Q: What does optB88-vdW//r2SCAN+rVV10 give for the reaction [C7H5O2]* + MoO2Cl2 → Cl* + [C7H5O2]MoO2Cl at a full inhibitor layer of benzoic acid (bound by PhCOOH + OH* → C7H5O2* + H2O; 3.4 per nm²) on amorphous SiO<sub>2</sub> surface bearing 4.1 OH groups per nm² (1.45 nm² cell) (remark: not checked against measurements; a higher saddle may lie on the way; from a constrained structure, not a true saddle; one patch of a glass that a learned potential made; the slab has a lower form)?
A: The transition-state energy (relative to the separated reactants) is 0.96 eV and the activation barrier (from the adsorbed state) is 1.54 eV.

Q: What does rev-vdW-DF2//r2SCAN+rVV10 give for the reaction MoOCl4 → MoOCl3* + Cl* at a full inhibitor layer of aniline (bound by aniline → C6H6N* + ½ H2; 2.7 per nm²) on clean W(110) (1.48 nm² cell) (remark: not checked against measurements)?
A: The transition-state energy (relative to the separated reactants) is -0.19 eV, the activation barrier (from the adsorbed state) is 2.61 eV and the reaction energy (from the separated reactants to the adsorbed products) is -3.25 eV.

Task: estimate the optB88-vdW//r2SCAN+rVV10 result for the reaction O-H* + MoF6 → O-MoF5* + HF (with that O pulled off the surface) on hydroxylated monoclinic HfO<sub>2</sub>(-111) surface with 2.3 terminal and 2.3 bridging OH groups per nm² (1.31 nm² cell) (remark: r2SCAN+rVV10 missed its lab check on barriers; a lower path may exist).
Answer: transition-state energy (relative to the separated reactants) -1.53 eV

Task: estimate the rev-vdW-DF2//r2SCAN+rVV10 result for the reaction AlH3(NMe3) → AlH2(NMe3)* + H* (AlH3(NMe3) = trihydrido(trimethylamine)aluminium) at a full inhibitor layer of butanethiol (bound by BuSH → C4H9S* + ½ H2; 5.7 per nm²) on clean Ru(0001) (1.57 nm² cell) (remark: not checked against measurements; from a constrained structure, not a true saddle; other bonds change too; the inhibitors move aside, over an unknown barrier; the top may be a constrained point on the way into the layer).
Answer: transition-state energy (relative to the separated reactants) 2.23 eV and shift of the transition-state energy by the inhibitor (inhibited less uninhibited surface, each at its best site) 6.21 eV

Q: What does rev-vdW-DF2//r2SCAN+rVV10 give for the reaction Ru(tmm)(CO)3 → Ru(tmm)(CO)2* + CO* (Ru(tmm)(CO)3 = tricarbonyl(trimethylenemethane)ruthenium) at a full inhibitor layer of 1,3-diisopropylimidazol-2-ylidene (bound by IiPr → IiPr*; 1.3 per nm²) on clean Cu(111) (1.48 nm² cell) (remark: not checked against measurements; the inhibitors move aside, over an unknown barrier; the top may be a constrained point on the way into the layer)?
A: The transition-state energy (relative to the separated reactants) is 0.70 eV and the shift of the transition-state energy by the inhibitor (inhibited less uninhibited surface, each at its best site) is 0.75 eV.

Task: estimate the rev-vdW-DF2//r2SCAN+rVV10 result for the reaction [CH3O3S]* + Ru(tmm)(CO)3 → [CH3O3S]Ru(tmm)(CO)2* + CO (Ru(tmm)(CO)3 = tricarbonyl(trimethylenemethane)ruthenium) at a full inhibitor layer of methanesulfonic acid (bound by MeSO3H → CH3SO3* + ½ H2; 5.6 per nm²), less one molecule per cell, on bare TiN(100) (1.78 nm² cell) (remark: not checked against measurements; from a constrained structure, not a true saddle; its electronic state is in doubt).
Answer: transition-state energy (relative to the separated reactants) 1.39 eV and activation barrier (from the adsorbed state) 2.06 eV